Crystal	Symmetry	System	Method	Remark	Result
ferroelectric orthorhombic HfO2	-	W_Hf, charge 0, spin 1, about C1 symmetry, nucleus: W with 7 O at 2.04 to 2.25 Å, part of the defect and with the most spin	DD-PBE0 on HSE06 geometries	transition-metal guests' couplings missed their lab check; the electron may be partly the host's own; the orbital term is left out, and may be large; the isotropic part lacks core polarization	anisotropic ¹⁸³W hyperfine coupling constant b (A∥ = a + 2b) 9.01 MHz
gaseous Ni(O)H	-	name: hydridooxonickel	G0W0@ωB97X-D3(BJ)//ωB97X-D3(BJ)	not checked against measurements; a ground state's spin is unsure	binding energy of the occupied level numbered 7 from the HOMO, degenerate sets counted once 12.5 eV; binding energy of the occupied level numbered 8 from the HOMO, degenerate sets counted once 12.6 eV; binding energy of the occupied level numbered 9 from the HOMO, degenerate sets counted once 13.0 eV; binding energy of the occupied level numbered 10 from the HOMO, degenerate sets counted once 13.5 eV; binding energy of the occupied level numbered 11 from the HOMO, degenerate sets counted once 13.8 eV; binding energy of the occupied level numbered 12 from the HOMO, degenerate sets counted once 15.1 eV
adsorbed Sb monomer at a type-B step (triangular microfacet) on Ru(0001)	-	-	transition-state theory on PBEsol	the same calculation in r2SCAN+rVV10 missed its lab check on barriers	per-path rate constant for interlayer hopping down the step at 25 °C 3.5 s⁻¹; per-path rate constant for interlayer hopping down the step at 100 °C 770 s⁻¹; per-path rate constant for interlayer hopping down the step at 250 °C 360000 s⁻¹; per-path rate constant for interlayer hopping down the step at 400 °C 1.1e+07 s⁻¹
anatase TiO2 with 1 Mg for Ti and 1 W for Ti in 16 formula units	-	lowest arrangement found, stress-free, space group Pmm2	r2SCAN+rVV10	not checked against measurements	average bond length at the Ti sites 1.943 Å; smallest nearest-neighbor distance around Ti 1.855 Å; CN_eff(Ti) 5.9; largest Ti displacement magnitude u_max from ideal positions 0.11 Å; average bond length at the Mg sites 2.028 Å; smallest nearest-neighbor distance around Mg 1.985 Å
zinc-blende ZnSe	F-43m	N on Se's site, charge -1, no free-carrier scattering, 1e20 defects/cm³	HSE06 (partly with r2SCAN force constants) + T-matrix and Boltzmann transport	the same calculation in r2SCAN missed its lab check on dopants that give free carriers; the defect's scattering is probably a little low	lattice contribution to the thermal conductivity at 200 K 20.9 W m⁻¹ K⁻¹; lattice contribution to the thermal conductivity at 400 K 10.6 W m⁻¹ K⁻¹; lattice contribution to the thermal conductivity at 600 K 6.78 W m⁻¹ K⁻¹
SiH2Cl2* → SiHCl2* + H* on Co-precovered, Si-terminated CoSi2(111) (5.4 Co/nm²)	-	1.12 nm² cell	r2SCAN+rVV10//rev-vdW-DF2	not checked against measurements; may include the slab's own magnetism; an adsorbed state may be short-lived; it may split as it lands	reaction energy for separately adsorbed reactants and products -0.25 eV
amorphous In-Ga-Zn oxide (In:Ga:Zn = 3:1:2)	-	O atom (bonded to 3 In and 1 Ga; 3.52 Å from the defect) at interstitial H (charge -1; as H on metal; nearest metals Zn at 1.7 Å, In at 1.9 Å, In at 2.2 Å, In at 2.8 Å and In at 3.2 Å)	r²SCAN	such values missed their lab check; a learned potential made the glass; usually not the lowest form at this charge	oxygen-17 quadrupolar coupling C_Q 4.42 MHz; quadrupolar asymmetry parameter ηQ 0.16
heavily doped AlAs (F-43m) with 1.56% substitution of As by C ([C] = 3.4×10²⁰ cm⁻³)	-	periodic array of neutral dopants, at the undoped r2SCAN lattice, no spin-orbit coupling	LAK on r2SCAN geometries	not checked against measurements	dopant-induced VB edge shift (host-core reference) 0.037 eV; valence-band-edge spectral weight after doping 99 %; percentage contribution of carbon to the valence band maximum (VBM) 1.0 %; doping-induced conduction band edge shift (aligned at the host cores) 0.021 eV; spectral weight retained by the conduction band edge 99 %; atom-projected weight of C at the conduction band edge EC 0.4 %
alpha-CaF2	-	Y_Ca, net spin 1 μB at charge 0 and 0 μB at charge -1, in a metastable form at charge -1	r²SCAN	one charge is never the lowest (negative U); one charge would lose its carrier to a band	mass-weighted structural difference ΔQ = (Σ mi ΔR_i²)^½ between charge states 0 and -1 2.22 amu^½ Å; largest single-atom relaxation between charge states 0 and -1 0.11 Å
alpha-quartz SiO2	P3221	nearest-neighbor Mg_Si–S_O pair, charge +1, spin 1/2, about C1 symmetry, nucleus: Si with 3 O at 1.59 to 1.61 Å and 1 S at 2.32 Å, 2.32 Å from the atom with the most spin	DD-PBE0 on HSE06 geometries	this charge is never the stable one	net spin within the atom's Voronoi cell 0.004 electrons
surface step Hf(N(CH3)2)3(NH)* → Hf(N(CH3)2)3* + NH*, HfN(100), Hf/N termination	-	-	harmonic transition-state theory on r2SCAN+rVV10//rev-vdW-DF2	the same calculation in rev-vdW-DF2 missed its lab check on barriers	log10 k_fwd (s⁻¹) at 200 °C -10.4; log10 k_fwd (s⁻¹) at 300 °C -6.4; log10 k_fwd (s⁻¹) at 400 °C -3.6; log₁₀(k_−1/s⁻¹), reverse step, per site with θ = 1 for each reacting adsorbate, T = 300 °C 9.6
As2Se3	C2/m	Ni_i, in the growth that favours it most, with chemical potentials relative to the elements of -0.79 eV for Ni	r2SCAN+rVV10 with HSE06 band edges	a lower state may be missing; not checked against measurements	charge-state +2 formation energy (EF at the VB maximum) 0.37 eV